Simulation summary

- Al2BaO9Sr2Zr (P-3m1, no. 164), biaxial ε∥ = -0.5%, (0001) plane: r²SCAN+SOC density of states within about 0.4 eV of the Fermi energy 0.617 states/eV per atom, energy relative to the unstrained structure 0.598 meV/atom, half-trace of the in-plane stress tensor (compression negative) -1.560 GPa
- Al2AsGa2Sb3 (Pmm2, no. 25): GGA-PBEsol volume per atom 27.4 Å^3/atom
- AgBiCaSr (F-43m, no. 216): MACE-MPA-0 (machine-learned potential) vL (polycrystal) 2.817 km s⁻¹, polycrystalline shear wave velocity 1.478 km s⁻¹, elastic Debye temperature θD 157.1 K
- AlGaIn2P4 (P-4m2, no. 115): GGA-PBEsol lowest zone-center optical phonon frequency (negative if imaginary) 61.81 1/cm, Tr(κL)/3 at 300 K 35.23 W m⁻¹ K⁻¹, in-plane (⊥ c) lattice thermal conductivity at 300 K 38.92 W m⁻¹ K⁻¹, κL along the c axis at 300 K 27.86 W m⁻¹ K⁻¹, isotropic average of the lattice thermal conductivity tensor at 300 K in the absence of isotopic disorder 35.60 W m⁻¹ K⁻¹
- KCN (Pmmn): GGA-PBEsol static relative permittivity 4.9 [measured: KCN (Fm-3m): static permittivity 6.15 (298 K, at 2 MHz)]
- PtTa (P4/nmm, no. 129): GGA-PBEsol lowest zone-center optical phonon frequency (negative if imaginary) 114.2 1/cm
- NaCl-type thallium(I) iodide, using the TlAt cell parameters: SOGGA (remark: without LO-TO splitting) highest optical phonon frequency at Γ 49 1/cm [measured: unstrained TlI (CsCl type, Pm-3m): zone-centre TO phonon 53 cm⁻¹ (infrared absorption)]
- ZnWO4 (P2/c): DD-RSH-CAM computed energy band gap 5.72 eV